| Compound | System | Method | Remark | Result |
|---|---|---|---|---|
| oxidative reaction of CH3C(O)OOH with the Ge–Ge linkage of GeH2(OH)–GeH3 (a molecular model of germanium) in aqueous medium | with 3 extra water molecules treated explicitly, 1 mol L⁻¹ etchant, oxidation via a multistep mechanism | PBE0-D3(BJ)/SMD//B3LYP-D4 | this method missed its lab check | Gibbs free energy of association of the separated reactants into the reactant complex at 25 °C 17.9 kJ mol⁻¹; Gibbs energy change at 25 °C on going from the separated reactants to transition state 1 (Ge-O formation accompanied by 4 H transfers) 72.9 kJ mol⁻¹; Gibbs free energy of the intermediate (adduct) relative to the separated reactants at 25 °C 23.3 kJ mol⁻¹; relative free energy ΔG of transition state 2 (4 H transfers accompanying Ge–O formation and rupture of Ge–Ge and O–O) at 25 °C with the separated reactants taken as zero 91.4 kJ mol⁻¹; Gibbs free energy of the product complex relative to the separated reactants at 25 °C -347.5 kJ mol⁻¹ |
| aqueous cleavage of the Si-O bond of Si(CH3)3-OSiH3 (a cluster model of a low-k organosilicate) by HF with acetic acid | adduct-free direct pathway, 1 M etchant as a preformed complex, 3 added explicit waters | r2SCAN-D4/SMD//B3LYP-D4 | this method missed its lab check | Gibbs free energy of association of the separated reactants into the reactant complex at 25 °C 22.7 kJ mol⁻¹; free energy of activation for Si–F bond formation with Si–O bond cleavage and 2 hydrogen transfers at 25 °C, measured from the isolated reactants 92.0 kJ mol⁻¹; Gibbs free energy of the product complex relative to the separated reactants at 25 °C 14.5 kJ mol⁻¹ |
| aqueous cleavage of the Si-H bond of Si(BH3⁻)(SiH3)(OH)-H (a cluster model of silicon with boron) by F⁻ | 1 M etchant, 3 more waters treated explicitly, associative channel | PBE0-D3(BJ)/SMD//B3LYP-D4 | this method missed its lab check; continuum solvation is poor at so high a charge | Gibbs free energy of association of the separated reactants into the reactant complex at 25 °C 23.1 kJ mol⁻¹; activation free energy from the separated reactants to the first transition state (Si–F bond formation) at 25 °C 110.8 kJ mol⁻¹; Gibbs free energy of the intermediate (adduct) relative to the separated reactants at 25 °C 94.8 kJ mol⁻¹; ΔG(TS2) vs. separated reactants (Si-H breaks, 2 H transfers, 25 °C) 104.2 kJ mol⁻¹; Gibbs free energy of the product complex relative to the separated reactants at 25 °C -19.7 kJ mol⁻¹ |
| H3PO4-promoted aqueous-phase hydrolysis of the Si-O linkage in the Si(OSiH3)2(OCH3)-OSiH3 cluster representing SiO2 | 1 M etchant, 3 more waters treated explicitly, associative channel | r2SCAN-D4/SMD//B3LYP-D4 | this method missed its lab check | Gibbs free energy of association of the separated reactants into the reactant complex at 25 °C 15.1 kJ mol⁻¹; activation free energy from the separated reactants to the first transition state (Si–O bond formation) at 25 °C 71.9 kJ mol⁻¹; relative free energy ΔG of the adduct IM1 at 25 °C (separated reactants taken as zero) 67.3 kJ mol⁻¹; relative Gibbs energy of TS2 (hydrogen transfer, 25 °C, separated reactants as zero) 83.4 kJ mol⁻¹; relative Gibbs energy of the adduct INT2 (25 °C, separated reactants as zero) 86.3 kJ mol⁻¹; ΔG(separated reactants → H-transfer TS3) at 25 °C 86.0 kJ mol⁻¹ |
| rupture of the silicon–oxygen bond of the low-k organosilicate model compound Si(CH3)2F-OSiH3 by H3PO4 in an aqueous medium | 1 M etchant, 3 more waters treated explicitly, associative channel | PBE0-D3(BJ)/SMD//B3LYP-D4 | this method missed its lab check | Gibbs free energy of association of the separated reactants into the reactant complex at 25 °C 25.0 kJ mol⁻¹; Gibbs free energy of the intermediate (adduct) relative to the separated reactants at 25 °C 78.3 kJ mol⁻¹; free energy of the second transition state (Si–O bond breaking and 3 hydrogen transfers) with respect to the isolated reactants at 25 °C 82.4 kJ mol⁻¹; Gibbs free energy of the product complex relative to the separated reactants at 25 °C 17.3 kJ mol⁻¹ |
| silicon nitride wet-etch step in which H2O cleaves the Si-N bond of the model cluster Si(OH)3-NH2 in aqueous solution | +4 explicit H2O, pure H2O, associative | ωB97M-V/C-PCM//B3LYP-D4 | this method missed its lab check | Gibbs free energy of association of the separated reactants into the reactant complex at 25 °C 11.9 kJ mol⁻¹; Gibbs free energy difference ΔG at 25 °C of transition state 1 (Si-O formation accompanied by H transfer) with respect to the sum of the isolated reactants 57.6 kJ mol⁻¹; relative free energy ΔG of the adduct IM1 at 25 °C (separated reactants taken as zero) 57.6 kJ mol⁻¹; relative Gibbs energy of the adduct INT2 (25 °C, separated reactants as zero) -2.2 kJ mol⁻¹; G(TS3, Si-N breaking) − ΣG(isolated reactants) at 25 °C 6.4 kJ mol⁻¹; Gibbs free energy of the product complex relative to the separated reactants at 25 °C -19.2 kJ mol⁻¹ |
| aqueous cleavage of the Hf-O bond of Hf(OH)3-OZr(OH)3 (a cluster model of doped or mixed HfO2) by H3PO4 | 3 additional explicit water molecules, 1 M etchant, pathway in which the metal first binds the incoming group | r2SCAN-D4/SMD//B3LYP-D4 | this method missed its lab check; includes the metal's uptake of water; the metal may hold too few waters; forms with a further bridge, which can be much lower, were left out | Gibbs free energy of association of the separated reactants into the reactant complex at 25 °C -67.7 kJ mol⁻¹; activation free energy from the separated reactants to the first transition state (Hf–O bond formation) at 25 °C -65.6 kJ mol⁻¹; ΔG of the first intermediate (bond unbroken, new non-aqua ligand on the metal) vs. separated reactants at 25 °C -122.5 kJ mol⁻¹; relative Gibbs energy of TS2 (hydrogen transfer, 25 °C, separated reactants as zero) -101.2 kJ mol⁻¹; relative Gibbs energy ΔG of INT2 (bond uncleaved, incoming non-water group bound to the metal, 25 °C, separated reactants as zero) -123.6 kJ mol⁻¹; Gibbs energy of the third activated complex (Hf-O bond forming) minus the summed Gibbs energies of the individual reactants at 25 °C -113.8 kJ mol⁻¹ |
| H3O⁺-assisted cleavage of the Si–N bond of Si(NH2)2(OH)-NH2 (a Si3N4 model cluster) by HF in water | 3 more waters included explicitly, 1 mol dm⁻³ etchant with its components already associated, proceeds associatively | LC-ωPBE-D3(BJ)/SMD//B3LYP-D4 | this method missed its lab check | Gibbs free energy of association of the separated reactants into the reactant complex at 25 °C -37.5 kJ mol⁻¹; activation free energy from the separated reactants to the first transition state (Si–F bond formation) at 25 °C -23.6 kJ mol⁻¹; Gibbs free energy of the intermediate (adduct) relative to the separated reactants at 25 °C -124.7 kJ mol⁻¹; Gibbs energy of the Si–N cleavage transition state (TS2) at 25 °C measured from the reactants at infinite separation -71.4 kJ mol⁻¹; Gibbs free energy of the product complex relative to the separated reactants at 25 °C -183.5 kJ mol⁻¹ |
| aqueous oxidation of the Si-Si bond of SiH(SiH3)2-SiH3 (a cluster model of silicon) by H2O2 with F⁻ | extra explicit H2O: 3, etchant: 1 M and preassociated, oxidation: multistep | r2SCAN-D4/SMD//B3LYP-D4 | this method missed its lab check | Gibbs free energy of association of the separated reactants into the reactant complex at 25 °C 22.8 kJ mol⁻¹; free energy ΔG_int at 25 °C of the reaction intermediate prior to bond scission relative to the free reactants 65.1 kJ mol⁻¹; ΔG‡ of TS2 for Si–O formation with Si–Si cleavage, O–O cleavage and H transfer at 25 °C, measured from the separated reactants 62.8 kJ mol⁻¹; Gibbs free energy of the product complex relative to the separated reactants at 25 °C -448.4 kJ mol⁻¹ |
| aqueous Si(SiH3)F2-H + H2O reaction (Si-H cleavage, Si cluster model) | +3 explicit H2O, pure H2O, associative | r2SCAN-D4/SMD//B3LYP-D4 | this method missed its lab check | Gibbs free energy of association of the separated reactants into the reactant complex at 25 °C 17.4 kJ mol⁻¹; Gibbs energy change at 25 °C on going from the separated reactants to transition state 1 (Si-O formation accompanied by 2 H transfers) 34.0 kJ mol⁻¹; Gibbs free energy of the intermediate (adduct) relative to the separated reactants at 25 °C 17.9 kJ mol⁻¹; ΔG(TS2, Si–H cleavage + H transfer) vs. separated reactants at 25 °C 38.8 kJ mol⁻¹; Gibbs free energy of the product complex relative to the separated reactants at 25 °C -88.7 kJ mol⁻¹ |
| aqueous cleavage of the Sn-O bond of Sn(OH)3-OSn(OH)2CH3 (a cluster model of a tin-oxo resist) by HF2⁻ | 3 additional explicit water molecules, 1 M etchant, pathway in which the metal first binds the incoming group | ωB97M-V/C-PCM//B3LYP-D4 | this method missed its lab check; includes the metal's uptake of water; the metal may hold too few waters; forms with a further bridge, which can be much lower, were left out | Gibbs free energy of association of the separated reactants into the reactant complex at 25 °C -22.9 kJ mol⁻¹; Gibbs free energy difference ΔG at 25 °C of transition state 1 (Sn-F formation accompanied by H transfer) with respect to the sum of the isolated reactants -3.0 kJ mol⁻¹; ΔG of the intermediate vs. separated reactants (bond intact, new ligand other than H2O on the metal, 25 °C) -73.8 kJ mol⁻¹; Gibbs energy of the Sn–O cleavage transition state (TS2) at 25 °C measured from the reactants at infinite separation -32.5 kJ mol⁻¹; Gibbs free energy of the product complex relative to the separated reactants at 25 °C -92.9 kJ mol⁻¹ |
| H2PO4⁻-induced splitting of the Si–N bond of the water-solvated silicon nitride cluster Si(OH)3-N(SiH3)2 | 1 M etchant, 3 more waters treated explicitly, associative channel | PBE0-D3(BJ)/SMD//B3LYP-D4 | this method missed its lab check | Gibbs free energy of association of the separated reactants into the reactant complex at 25 °C 1.8 kJ mol⁻¹; activation free energy from the separated reactants to the first transition state (Si–O bond formation) at 25 °C 39.6 kJ mol⁻¹; relative free energy ΔG of the adduct IM1 at 25 °C (separated reactants taken as zero) 36.7 kJ mol⁻¹; relative Gibbs energy of TS2 (hydrogen transfer, 25 °C, separated reactants as zero) 62.1 kJ mol⁻¹; relative Gibbs energy of the adduct INT2 (25 °C, separated reactants as zero) 26.7 kJ mol⁻¹; G(TS3, Si-N breaking) − ΣG(isolated reactants) at 25 °C 28.4 kJ mol⁻¹ |
| aqueous cleavage of the Si-C bond of Si(OH)3-C≡CH (a cluster model of a low-k film, as made or after a plasma) by F⁻ | 1 M etchant, 3 more waters treated explicitly, associative channel | DLPNO-CCSD(T)/CBS//B3LYP-D4 plus ωB97M-V/SMD solvation | this method missed its lab check | Gibbs free energy of association of the separated reactants into the reactant complex at 25 °C 12.3 kJ mol⁻¹; activation free energy from the separated reactants to the first transition state (Si–F bond formation) at 25 °C 33.5 kJ mol⁻¹; relative free energy ΔG of the adduct IM1 at 25 °C (separated reactants taken as zero) 13.4 kJ mol⁻¹; Gibbs energy of the second transition state relative to the separated reactants (Si-C breaks, 25 °C) 53.5 kJ/mol; ΔG of the second intermediate vs. separated reactants (bond broken, new group bound to the center, 25 °C) 26.2 kJ mol⁻¹; G_rel of the 3rd TS (2 H transfers, T = 25 °C, separated reactants as reference) 40.1 kJ mol⁻¹ |
| aqueous-phase scission of the niobium–oxygen bond in NbO(OH)2-ONbO(OH)2 (a molecular model for Nb2O5) by HF | 3 additional explicit water molecules, 1 M etchant, pathway in which the metal first binds the incoming group | LC-ωPBE-D3(BJ)/SMD//B3LYP-D4 | this method missed its lab check; includes the metal's uptake of water; the metal may hold too few waters; forms with a further bridge, which can be much lower, were left out | Gibbs free energy of association of the separated reactants into the reactant complex at 25 °C 11.7 kJ mol⁻¹; Gibbs energy change at 25 °C on going from the separated reactants to transition state 1 (Nb-F formation accompanied by 2 H transfers) 28.2 kJ mol⁻¹; ΔG of the intermediate vs. separated reactants (bond intact, new ligand other than H2O on the metal, 25 °C) -37.3 kJ mol⁻¹; Gibbs free energy of the product complex relative to the separated reactants at 25 °C -16.6 kJ mol⁻¹ |
| the aqueous cleavage of the Si-O bond of SiH(SiH3)2-OH (a cluster model of silicon) by HF | 3 further explicit waters, etchant at 1 mol/L, associative path | DLPNO-CCSD(T)/CBS//B3LYP-D4 plus ωB97M-V/SMD solvation | this method missed its lab check | Gibbs free energy of association of the separated reactants into the reactant complex at 25 °C 24.5 kJ mol⁻¹; Gibbs free energy of the intermediate (adduct) relative to the separated reactants at 25 °C 74.4 kJ mol⁻¹; Gibbs free energy of the product complex relative to the separated reactants at 25 °C 9.8 kJ mol⁻¹ |
| the aqueous cleavage of the Si-H bond of Si(SiH3)F2-H (a cluster model of silicon) by HF | 3 further explicit waters, etchant at 1 mol/L, associative path | LC-ωPBE-D3(BJ)/SMD//B3LYP-D4 | this method missed its lab check | Gibbs free energy of association of the separated reactants into the reactant complex at 25 °C 22.1 kJ mol⁻¹; Gibbs free energy difference ΔG at 25 °C of transition state 1 (Si-F formation accompanied by H transfer) with respect to the sum of the isolated reactants 24.0 kJ mol⁻¹; Gibbs free energy of the intermediate (adduct) relative to the separated reactants at 25 °C 14.1 kJ mol⁻¹; ΔG(TS2, Si–H cleavage + H transfer) vs. separated reactants at 25 °C 56.3 kJ mol⁻¹; Gibbs free energy of the product complex relative to the separated reactants at 25 °C -70.6 kJ mol⁻¹ |